Within LAK on r2SCAN geometries, a Zn atom (bonded to 5 O; 3.46 Å from the defect) at interstitial H (charge -1; as H on metal; nearest metals In at 1.8 Å, In at 1.9 Å, Ga at 3.1 Å, Ga at 3.3 Å and In at 3.3 Å) in amorphous In-Ga-Zn-O (In:Ga:Zn = 10:1:1) (remark: such values missed their lab check; a learned potential made the glass; usually not the lowest form at this charge; includes a lasting rearrangement of the glass) is found to have a ⁶⁷Zn quadrupolar coupling constant C_Q of 14.3 MHz.